Q: What does r2SCAN on HSE06 geometries give for Cuᵢ-In(Hf) in monoclinic HfO₂ (charge -1, spin 1/2, about C1 symmetry, nucleus: Cu with 3 O at 1.96 to 2.27 Å, 1 In at 2.58 Å and 3 Hf at 2.58 to 2.76 Å, part of the defect and with the most spin) (remark: transition-metal guests' couplings missed their lab check; this charge is never the stable one)?
A: The isotropic hyperfine coupling constant a_iso for ⁶³Cu is 2136 MHz and the axial hyperfine parameter b of copper-63 (A∥ = a_iso + 2b) is 43.3 MHz.